* Zr3NbRu [R3m, no. 160]: PBEsol ΔH_f -0.22 eV/atom
* MgScAu2 [Fm-3m]: r2SCAN+SOC (remark: doubtful: it includes the strain energy of another functional's geometry) ΔH_f -0.81 eV/atom